Compound	Case	Method	Remark	Result
transition state of the gas-phase reaction Si(CH3)3(NHSi(CH3)3) + SiF(OH)(OSiH3)2 → Si(CH3)3(OSiF(OSiH3)2) + Si(CH3)3(NH2)	singlet path; second reactant: a molecular model of a silanol beside a fluoride; surface modeled: silica	ωB97X-D3(BJ)	-	magnitude of the imaginary frequency 147 cm-1; total Hirshfeld charge on the first reactant's atoms 0.38 e
non-crystalline Al₂O₃ with 7.2 surface OH groups per square nanometer	reaction O-[C2H5]* + MoCl5 → O-MoCl4* + [C2H5]Cl at a full inhibitor layer of iodoethane (bound by EtI + H* → C2H5* + HI; 4.5 per nm²), less one molecule per cell,, 1.11 nm² cell, gas at 10 Pa	transition-state theory on HSE06-D3(BJ)//r²SCAN+rVV10	not checked against measurements; one patch of a glass that a learned potential made; the slab has a lower form; with estimated vibrations	log10 of the rate constant of the reaction from the adsorbed state in s⁻¹ (400 °C) 3.3
non-crystalline TiO₂ with 4.1 surface OH groups per square nanometer	reaction [C5H5N]H* + Hf(NMe2)4 → [C5H5N]Hf(NMe2)3* + HNMe2 (Hf(NMe2)4 = tetrakis(dimethylamido)hafnium) at a full inhibitor layer of pyridine (bound by pyridine + H* → C5H6N*; 1.4 per nm²), 1.46 nm² cell, gas at 10 Pa	transition-state theory on HSE06-D3(BJ)//r²SCAN+rVV10	not checked against measurements; a lower path may exist; from a constrained structure, not a true saddle; one patch of a glass that a learned potential made; the reference layer relaxed to a lower form; the top may be a constrained point on the way into the layer; with estimated vibrations	log10 of the net rate per site in s⁻¹, ignoring competing reactions (150 °C) 1.7; log10 of the net rate per site in s⁻¹, ignoring competing reactions (250 °C) 2.5; log10 of the net rate per site in s⁻¹, ignoring competing reactions (350 °C) 1.6
gaseous RuOCl4	name: tetrachlorooxoruthenium	binary-encounter-Bethe (BEB) theory on Hartree-Fock orbitals with an ωB97M-V threshold	not checked against measurements; Hartree-Fock's electronic state may differ from DFT's	total electron-impact ionization cross section at 100 eV 16.2 Å²; total electron-impact ionization cross section at 200 eV 13.1 Å²; total electron-impact ionization cross section at 500 eV 7.76 Å²; total electron-impact ionization cross section at 1000 eV 4.73 Å²